Computed values

Q: What does r2SCAN meta-GGA give for Hf₂Co₃Al (P6₃/mmc, no. 194)?
A: The elastic stiffness coefficient c33 is 324.3 GPa, the elastic stiffness coefficient c44 is 43.29 GPa, the VRH Poisson's ratio is 0.312, the isotropic aggregate VP is 5.101 km/s, the aggregate shear-wave velocity VS is 2.667 km/s and the Debye temperature from elastic wave velocities is 369.8 K.

Task: estimate the SG4 result for the (11-20) surface of RbZnP (P-6m2) (12.2 Å film) (remark: doubtful: it includes the strain energy of another functional's geometry).
Answer: surface energy σ 0.43 J/m²

Q: What does N12 give for TiVInC (P63mc)?
A: The near-Fermi-level density of states (DOS, window half-width ≈ 0.2 eV) is 0.625 states/eV per atom.

Q: What does HSE06 hybrid DFT give for the Y₅SiSe₅ (100) surface (C2/m, no. 12) (6.1 Å thick film)?
A: The E_vac − EF is 3.49 eV.

Task: estimate the DFT (PBEsol) result for Al_As in a sheet of Co₂AsTe₂ (substitution level 1/7) (remark: doubtful).
Answer: E_vac − EF 4.69 eV

Q: What does PET-MAD-S 1.6 (machine-learned potential) give for Zr₂Ge (P4/nmm, no. 129) (remark: without LO-TO splitting)?
A: The top zone-centre optical mode is 257 cm-1.

Q: What does r2SCAN meta-GGA give for a neutral O vacancy in AcOCl (P4/nmm) (24-atom cell, from the pure elements)?
A: The formation energy E_f is 7.06 eV.

Task: estimate the HSE06 hybrid DFT result for Sb_Te (site 1 of 2) in W₂S₂SeTe (P3m1, no. 156) (substitution level 1/8).
Answer: computed electronic gap between occupied and empty levels 0.000 eV

Q: What does r²SCAN+D3(BJ)-ATM give for a neutral In vacancy (site 2 of 2) in In3AlP3As (Cm) (32-atom cell, from the pure elements) (remark: doubtful: it includes the strain energy of another functional's geometry)?
A: The formation energy E_f is 3.79 eV.

Q: What does r²SCAN+D3(BJ) give for the CaLaSi₂ (001) surface (Cmcm, no. 63) (13.1 Å thick film)?
A: The E_vac − EF is 3.69 eV.

Task: estimate the rVV10 result for Ge₂ZrF₈ (C2/m, no. 12).
Answer: hole effective mass (harmonic mean over directions) 1.370 m_e

Q: What does r²SCAN-L give for neutral Vac_C (next to 6 Ti) in Ti₇MoC₄ (R3m, no. 160) (24-site supercell)?
A: The near-Fermi-level density of states (DOS, window half-width ≈ 0.4 eV) is 0.801 states/eV per atom.

Task: estimate the mBEEF result for NiAg₆Zn (P4/mmm, no. 123).
Answer: near-Fermi-level density of states (DOS, window half-width ≈ 0.4 eV) 0.390 states/eV per atom

Q: What does HSEsol give for the ZrPd₄Al₃ (101̄0) surface (R3̄m, no. 166) (6.3 Å thick film)?
A: The near-Fermi-level density of states (DOS, window half-width ≈ 0.2 eV) is 0.391 states/eV per atom.

Q: What does HSE06 hybrid DFT give for Ca₃RhZn₃ (P1̄, no. 2)?
A: The near-Fermi-level density of states (DOS, window half-width ≈ 0.4 eV) is 0.481 states/eV per atom.

Q: What does r2SCAN meta-GGA give for P_Se (site 2 of 2) in CdZnSeTe (I2₁2₁2₁, no. 24) (substitution level 1/8)?
A: The energy of substitution is 1.91 eV.

Q: What does HISS+SOC give for US₂Cl₂ (R3̄m, no. 166)?
A: The hole effective mass (harmonic mean over directions) is 2.124 m_e.

Q: What does r2SCAN meta-GGA give for Cr substituting for Ge in GeSe2 (I-42d) (1 in 10)?
A: The total spin magnetic moment of the cell is 2 μ_B and the max. atomic spin moment ms is 2.231 μ_B.

Task: estimate the r2SCAN meta-GGA result for As_S (site 3 of 3) in Y₃MnAlS₇ (P6₃, no. 173) (substitution level 1/14) (remark: not the ground state).
Answer: a 9.706 angstrom, cell length c 6.161 angstrom, mean distance between the dopant and its 5 nearest neighbours 2.783 angstrom and per-atom volume change ΔV/V0 0.333 %

Task: estimate the r²SCAN+SOC result for ScMn₄Al₈ (C2/m, no. 12).
Answer: near-Fermi-level density of states (DOS, window half-width ≈ 0.4 eV) 0.567 states/eV per atom

Task: estimate the BEEF-vdW result for the Pd₆AuIn₈ (101̄1) surface (R3̄, no. 148) (12.5 Å thick film).
Answer: near-Fermi-level density of states (DOS, window half-width ≈ 0.2 eV) 0.472 states/eV per atom

Q: What does r2SCAN meta-GGA give for Se_O in inverse perovskite Sr₃GeO (Pnma, no. 62) (substitution level 1/8)?
A: The energy of substitution is 3.05 eV.

Task: estimate the DFT-LDA result for the (110) surface of Y3Cu2Al (P4/mmm) (4.9 Å film) (remark: doubtful: it includes the strain energy of another functional's geometry).
Answer: surface energy σ 1.28 J/m²

Q: What does OFR2 give for Hf6PtP2 (P-62m) (remark: doubtful: it includes the strain energy of another functional's geometry)?
A: The heat of formation is -0.89 eV atom⁻¹.

Task: estimate the r²SCAN+SOC result for Ta₃Mo (Pmma, no. 51).
Answer: computed Eg 0.00 eV

Q: What does DFT (PBEsol) give for Ge_B in SrB₂PtO₆ (R3̄, no. 148) (12.5% Ge-doped)?
A: The total spin magnetic moment of the cell is 1 μ_B and the max. atomic spin moment ms is 0.508 μ_B.

Q: What does PET-OMat-S+D3(BJ) (machine-learned potential) give for CuInTeS (P1, no. 1)?
A: The heat of formation is -0.32 eV atom⁻¹.

Q: What does r2SCAN meta-GGA give for neutral Baᵢ in Ba₂Sr₆Au (Fm3̄m, no. 225) (36-site supercell)?
A: The near-Fermi-level density of states (DOS, window half-width ≈ 0.4 eV) is 1.159 states/eV per atom.

Task: estimate the MACE-MPA-0 (machine-learned potential) result for Cr₃Ni₁₂Zn (P4/mmm, no. 123).
Answer: heat of formation -0.05 eV atom⁻¹

Task: estimate the HISS result for the (11-20) surface of BaV2CoO8 (P-3) (7.7 Å film).
Answer: net magnetic moment μ 0.19 Bohr magnetons per atom

Q: What does HISS give for a two-dimensional (2D) nanosheet of WTe₂ (P6̄m2, no. 187) (number of layers: 2)?
A: The electron effective mass m* is 0.26 m_e.

Q: What does HSE06 hybrid DFT give for Al_Hg (site 2 of 2) in MgHg₂Zn₃Te₆ (P3m1, no. 156) (substitution level 1/8)?
A: The computed maximum bandgap in the neighbourhood of the Fermi energy is 0.988 eV and the computed electronic gap between occupied and empty levels is 0.000 eV.